The reaction B-N + HF → B-F + H-N of one molecule with one B-N bond in non-crystalline SiBCN with 8 atom % H (represented by Si₂₈B₂₄N₅₄C₈H₁₀) (single typical site: bond length 1.43 Å, B under attack with 3 N neighbors, departing N with 3 B neighbors and angles to the bond of 111° and 123°) was studied in transition-state theory on r2SCAN+rVV10 (remark: not checked against measurements; the glass is a bond-switching model; the attacked bond doesn't fully break; no tunnelling or back reaction), where its base-10 logarithm of the ZPE-inclusive rate prefactor in s⁻¹ at 25 °C equals 13.5, its base-10 logarithm of the ZPE-inclusive rate prefactor in s⁻¹ at 400 °C equals 12.7 and its base-10 logarithm of the ZPE-inclusive rate prefactor in s⁻¹ at 900 °C equals 12.5.
Within r2SCAN meta-GGA, an extra O atom in amorphous Ti35Si22N43 (in one cell, at the highest saddle of the easiest endless path, with nearby atoms Si 1.84, Si 1.85, Ti 2.09 Å away) (remark: a learned potential made the glass) is found to have a partial charge on oxygen from Bader analysis of -1.57 e, an approximate partial volume of O of -0.6 Å³, a change in the cell's magnetic moment on adding O of -0.66 μB and a maximum atomic displacement in the host (occurring for N) of 0.97 angstrom.
Co at the Zn position (Co_Zn) in wurtzite zinc oxide [P6₃mc, no. 186] (charge +1, spin 2, about Cs symmetry, nucleus: O with 4 Zn at 1.96 to 2.00 Å, 3.2 Å from the atom with the most spin) was studied in HSE06 hybrid DFT, where its ¹⁷O hyperfine coupling (Axx + Ayy + Azz)/3 equals 0.68 MHz, its ¹⁷O dipolar hyperfine coupling T (A∥ = a_iso + 2T) equals -0.22 MHz, its CQ(¹⁷O) equals 0.22 MHz, its electric field gradient asymmetry parameter equals 0.62, its Voronoi atomic spin population ρ equals -0.001 electrons and its p contribution to the site's PAW-sphere spin magnetisation equals -0.001 electrons.
an isolated Mg⁰–Hf⁰ atom pair (lowest state found, a positive value means Hf is the positive end of the dipole) was studied in scalar-relativistic r2SCAN, where its electric dipole moment μ(r = 0.6 Å) equals 1.22 D, its electric dipole moment μ(r = 0.7 Å) equals 1.29 D, its electric dipole moment μ(r = 0.8 Å) equals 1.22 D, its electric dipole moment μ(r = 0.9 Å) equals 1.10 D, its electric dipole moment μ(r = 1 Å) equals 2.63 D and its electric dipole moment μ(r = 1.1 Å) equals 2.04 D.
a layer of adsorbed CN on β-Mo₂N(001) with mixed Mo/N termination (lateral cell area: 1.08 nm²) was studied in rev-vdW-DF2, where its work function of the adsorbate-covered surface at 0.9 per nm² equals 4.45 eV, its q_Bader per adsorbate (average, 0.9 nm⁻²) equals -1.25 e, its work function of the adsorbate-covered surface at 1.9 per nm² equals 4.71 eV, its q_Bader per adsorbate (average, 1.9 nm⁻²) equals -1.25 e, its work function of the adsorbate-covered surface at 3.7 per nm² equals 5.38 eV and its q_Bader per adsorbate (average, 3.7 nm⁻²) equals -1.20 e.
gaseous SiF2(SH) (name: difluoro(sulfanyl)silicon) was studied in binary-encounter-Bethe (BEB) theory on Hartree-Fock orbitals with an ωB97M-V threshold (remark: not checked against measurements), where its total electron impact ionisation cross-section at 10 eV equals 0.0899 Å², its total electron impact ionisation cross-section at 12 eV equals 0.371 Å², its total electron impact ionisation cross-section at 15 eV equals 1.07 Å², its total electron impact ionisation cross-section at 20 eV equals 2.48 Å², its total electron impact ionisation cross-section at 30 eV equals 4.98 Å² and its total electron impact ionisation cross-section at 50 eV equals 7.19 Å².
Within HSE06 on r2SCAN geometries, Mg substituting for Ga at the Ga-core 60° perfect dislocation in gallium arsenide (GaAs) [F-43m, no. 216] (Burgers vector 1/2⟨110⟩, line along ⟨110⟩, glide plane (111), core structure: glide set, with a 5/7 ring and a single period, one defect per 16.0 Å of line) (remark: not checked against measurements) is found to have a most stable charge state at the dislocation core with the Fermi level at mid-gap of -1 e and a most stable charge state in the bulk with the Fermi level at mid-gap of -1 e.
Within scalar-relativistic PBE0, an isolated pair of neutral Cl and Co atoms (lowest electronic state found, relative to the separate atoms) (remark: not checked against measurements) is found to have an interaction energy ΔE_int at 1.8 Å of -2.727 eV.
Within r2SCAN meta-GGA, monoclinic (P21/c) ZrO2 with Sc on 6.25% of the cation sites and compensating vacancies on 1.56% of the O sites (clamped to the polar phase's (001) plane at +1% biaxial strain, in its own lowest orientation, one quasi-random Zr30Sc2O63 cell) (remark: not checked against measurements) is found to have an average clamped static dielectric constant of 20.6, a static ε^S33 in the film frame, long axis along the normal and twofold axis in the plane of 17.3, a direction-averaged optical permittivity of 4.83, a lowest eigenvalue of the clamped static dielectric tensor of 17.1, an intermediate principal static dielectric constant (strain-clamped) of 22.2 and an ε_max^S (static, largest principal value) of 22.4.
The reaction butanal → C4H7O* + H* (by C-H scission) on bare Ru(0001) (1.01 nm² cell, gas at 10 Pa) was studied in transition-state theory on optB88-vdW//r2SCAN+rVV10 (remark: r2SCAN+rVV10 missed its lab check on sticking probabilities), where its Ea(from adsorbed state, 250 °C) in the Arrhenius rate law equals 0.11 eV, its log10[k(250 °C)/s⁻¹] for the adsorbed precursor state reacting equals 11.9, its log10 of the rate constant of the reverse reaction in s⁻¹ at 250 °C equals 6.9 and its log10 of the reactive uptake coefficient at 250 °C equals 0.0.
Within PBEsol + defect scattering theory, oxygen displaced off-center from the silicon lattice site in titanium monosilicide (TiSi) [Pnma, no. 62] (remark: not checked against measurements; only the initial slope, as a whole at.% may add far less) is found to have an orientationally averaged specific residual resistivity (dilute limit) of 33.8 μΩ cm per at.%.
Within HSE06 on r2SCAN+rVV10 geometries, Cd:Hf₀.₅Zr₀.₅O₂ in the antipolar Pbca phase, 6.25 cation% Cd, with compensating V_O on 3.12% of O sites (cell and ions relaxed to zero stress, single Hf₁₅Zr₁₅Cd₂O₆₂ SQS cell) (remark: not checked against measurements) is found to have a ΔE relative to the polar Pca2_1 phase of -13.8 meV per formula unit.
Within r2SCAN ΔSCF on r2SCAN+rVV10 geometries, an N atom (bonded to 2 C and Hf, and to Si of the surface; one of 3 alike) of intact adsorbed HfCp(NMe2)3 on adsorbate-free CoSi₂(111) cut to expose an intact Si-Co-Si sandwich layer (coverage = 0.91/nm2) (remark: its lab check passed, but had no case like this) is found to have a binding energy of the N 1s photoemission line (zero at the Fermi level, calibrated using one measured line) of 399.09 eV.
Ag at the Σ3 [1-10] symmetric tilt grain boundary with (111) boundary plane in bcc Mo (substitutional at Mo site, 2.91 solute atoms/nm²) was studied in LAK + Landauer transport (remark: the same calculation in r2SCAN missed its lab check on pure metals' clean boundaries; may not be converged), where its excess specific resistance relative to the clean boundary equals 0.279 fΩ m², its area-specific resistance equals 1.09 fΩ m², its R̄ equals 55.8 % and its Landauer conductance divided by cross-sectional area equals 0.5136 ×10¹⁵ S/m².
Within DD-PBE0 on HSE06 geometries, N at the O position (N_O) in α-alumina (charge 0, spin 1/2, about C2 symmetry, nucleus: Al with 5 O at 1.84 to 2.02 Å and 1 N at 2.02 Å, 2.02 Å from the atom with the most spin, mean of 2 alike) (remark: the isotropic part lacks core polarization) is found to have a ²⁷Al Fermi contact coupling A_iso of 5.59 MHz and a b(²⁷Al) = (A∥ − A_iso)/2 of 3.80 MHz.
O_i in a-In-Ga-Zn-O (In:Ga:Zn = 1:1:2) (at a site where it rests at charge 0 as a peroxide ion, with O bonded to Zn at 1.96 Å, In at 2.16 Å, and O bonded to Zn at 2.00 Å, Zn at 2.25 Å, Fermi level at the conduction band minimum, against ½O2) was studied in r2SCAN meta-GGA (remark: a learned potential made the glass; not checked against measurements, and a related check on crystals missed; a single hole may be bound too weakly; one site in one model), where its formation energy in charge state -1 equals 0.28 eV.
the reaction TaNF* → TaN* + F* on N-terminated ε-TaN(10-11) was studied in rev-vdW-DF2 (remark: this method puts whole depositions too far uphill), where its reaction energy for separately adsorbed reactants and products equals 0.31 eV.
Within rev-vdW-DF2, a 4-atom Co cluster on monolayer h-BN (lowest form found, unreacted with the surface) (remark: the same calculation in r2SCAN+rVV10 missed its lab check; a cluster changed between flat and heaped in this method) is found to have an average adatom–adatom binding energy per atom of the cluster, isolated-adatom reference (positive = attractive) of 1.92 eV, an E_(N−1) + E1 − EN (adsorbed clusters and isolated adatom) of 3.00 eV, an E_f/atom, referenced to the bulk metal of 2.68 eV, an average binding energy per atom of the supported cluster, free-atom reference (positive = bound) of 2.49 eV and a fragmentation energy into adsorbed clusters of 2 and 2 atoms of 2.69 eV.
the gas-phase dissociation TiCp2Me⁺ → TiCpMe⁺ + Cp was studied in ωB97M-V//ωB97X-D3(BJ) (remark: not checked against measurements), where its 0 K dissociation energy equals 3.74 eV.
the Br-transfer step from adsorbed Al(CH₃)₃Br to the W(110) surface, Al(CH₃)₃Br* → Al(CH₃)₃* + Br* was studied in r2SCAN+rVV10//rev-vdW-DF2 (remark: the same calculation in rev-vdW-DF2 missed its lab check; a bond is so stretched that an adsorbate may be little more than its pieces; no saddle, as the path falls straight to the products; further bonds break past the saddle), where its peak energy of the proposed reaction pathway with respect to the adsorbed reactant equals 0.15 eV.
an adlayer of CH3 on Mo/Si-terminated tetragonal MoSi2(110) (1.25 nm² cell) was studied in r2SCAN+rVV10//rev-vdW-DF2 (remark: not checked against measurements; lies above a mixture of thinner and denser layers in rev-vdW-DF2), where its E_ads per adsorbate at 3.2 nm⁻² (average, negative = bound) equals -1.80 eV.
the reaction 3 IrF6(g) + 35/4 SiH4(g) → Ir3Si5(s) + 15/4 SiF4(g) + 16 H2(g) + 3 HF(g) was studied in r2SCAN+rVV10//rev-vdW-DF2 (remark: this method missed its lab check, putting depositions too far uphill), where its electronic contribution to the reaction energy equals -44.62 eV, its ΔG at 200 °C with each gas at 1 bar equals -50.39 eV, its ΔG at 300 °C with each gas at 1 bar equals -51.53 eV and its ΔG at 400 °C with each gas at 1 bar equals -52.71 eV.
A Zn-vacancy complex (Vac_Si–Zn_Si) in silicon-I (spin magnetic moments of 0 and 1 μB in charge states 0 and -1, respectively) was studied in HSE06 hybrid DFT (remark: it has rearranged away from the named sites), where its mass-weighted displacement ΔQ between charge states 0 and -1 equals 0.85 amu^½ Å and its ΔR_max between charge states 0 and -1 equals 0.04 angstrom.
Within DFT (PBEsol), the 16-formula-unit anatase TiO₂ cell containing 2 Al_Ti and 1 oxygen vacancy (V_O) (one special quasirandom structure, stress-free, space group P1, ideal anatase axes ordered a ≤ b, monodomain, fixed strain, T = 0 K) (remark: the same calculation in r2SCAN+rVV10 missed its lab check) is found to have a b-axis large-signal dielectric constant κ for a ±1 MV/cm field swing of 45.6, an induced polarization along b at 1 MV/cm (stiffer sense) of 3.93 μC/cm², a b-axis energy storage density (ESD) at 1 MV/cm in the stiffer sense of 1.95 J/cm³, a b-axis polarisation at 1 MV/cm relative to zero field (softer sense) of 3.96 μC/cm² and a dielectric energy density at 1 MV/cm applied in the more easily polarised sense of the b axis of 1.98 J/cm³.
Y-doped polar orthorhombic Hf₀.₅Zr₀.₅O₂ (Pca2₁) with Y on 6.25% of cation sites and charge-compensating vacancies on 1.56% of O sites ((111)-oriented film at +1% epitaxial strain, biaxial, one Hf₁₅Zr₁₅Y₂O₆₃ special quasirandom structure, uniform switching through the t-phase) was studied in r2SCAN+rVV10, where its mean anion–cation relative displacement equals 0.517 angstrom and its path-averaged Z* per anion equals -1.96 e.
Within HSE06 hybrid DFT, an O atom (bonded to 2 Si at 1.60 to 1.67 Å with an angle of 137°; 3.2 Å from the defect's centre; 1.0 Å into the amorphous SiO2 from the Si/SiO2 interface at the channel's lower face) at a Si dangling bond (backed by three Si) (charge -1; 0.4 Å into the Si from the Si/SiO2 interface at the channel's lower face) in a stack of Si(001) channel with Al-doped HfO₂/SiO₂ as gate dielectric (remark: one small model of the interface) is found to have a ground-state IAO charge of O of -0.91 e.
Ca-doped polar orthorhombic Hf₀.₅Zr₀.₅O₂ (Pca2₁) with Ca on 3.12% of cation sites and charge-compensating vacancies on 1.56% of O sites ((001) film with εxx = εyy = -1% in the film plane, one Zr₁₆Hf₁₅CaO₆₃ SQS supercell, homogeneous reversal via space group Pbcm, O atoms traversing the cation planes) was studied in r2SCAN+rVV10, where its mean anion–cation relative displacement equals 0.695 angstrom and its path-averaged Z* per anion equals -1.98 e.
Within harmonic transition-state theory on rev-vdW-DF2, C₂H₄(ads) → CH₂CH(ads) + H(ads) on Ir(111) at a CH precoverage of 7.8 nm⁻² (lateral cell area: 1.03 nm²) (remark: this method missed its lab check on clean surfaces' barriers) is found to have a log10 of the forward rate coefficient in s⁻¹ at 200 °C of 8.5, a log10 of the forward rate coefficient in s⁻¹ at 300 °C of 9.2, a log10 of the forward rate coefficient in s⁻¹ at 400 °C of 9.8 and a log₁₀(k_−1/s⁻¹), reverse step, per site with θ = 1 for each reacting adsorbate, T = 300 °C of 8.7.
Within transition-state theory on ωB97M-V//r2SCAN+rVV10, the reaction N-H* + WF6 → N-WF5* + HF (first ligand exchange) on β-Si₃N₄(0001) surface with 6.0 NH₂/nm² and 6.0 NH/nm² (lateral cell area of 1.50 nm²) (remark: r2SCAN+rVV10 missed its lab check on barriers; other bonds change too) is found to have a log10 of the reaction rate per free site in s⁻¹ from the gas at 1 Torr and 100 °C of -0.7, a log10 of the reaction rate per free site in s⁻¹ from the gas at 1 Torr and 200 °C of -0.4, a log10 of the reaction rate per free site in s⁻¹ from the gas at 1 Torr and 300 °C of -0.2, a log10 of the reaction rate per free site in s⁻¹ from the gas at 1 Torr and 400 °C of -0.1, a common logarithm of the rate constant in s⁻¹ for the adsorbed reactant to cross the barrier at 100 °C of -0.4 and a common logarithm of the rate constant in s⁻¹ for the adsorbed reactant to cross the barrier at 200 °C of 2.5.
the elementary step SiH₃Br* + * → SiH₂Br* + H* on C54-TiSi₂(111) with Si termination was studied in harmonic transition-state theory on r2SCAN+rVV10//rev-vdW-DF2 (remark: the same calculation in rev-vdW-DF2 missed its lab check on barriers; a pose with a barely broken bond is lower; the saddle is mainly another motion than the bond's breaking), where its log10 of the forward rate coefficient in s⁻¹ at 200 °C equals 10.8, its log10 of the forward rate coefficient in s⁻¹ at 300 °C equals 10.8 and its log10 of the forward rate coefficient in s⁻¹ at 400 °C equals 10.8.
An O atom (bonded to 1 In and 3 Zn; 2.58 Å from the defect) at interstitial H (charge -1; as H on metal; nearest metals Zn at 1.6 Å, Zn at 1.7 Å, Zn at 2.4 Å, Zn at 2.6 Å and Zn at 3.1 Å) in amorphous In-Zn oxide (In:Zn = 1:5) was studied in HSE06 on r2SCAN geometries (remark: such values missed their lab check; a learned potential made the glass; usually not the lowest form at this charge), where its ¹⁷O quadrupolar coupling constant C_Q equals 5.09 MHz.
Na at the Zr position (Na_Zr) in polar orthorhombic zirconia was studied in r2SCAN meta-GGA (remark: this charge state isn't settled), where its d_min(Na–O), q = +1 equals 2.18 angstrom and its distance of the Na atom from the lattice site, charge +1 equals 0.31 angstrom.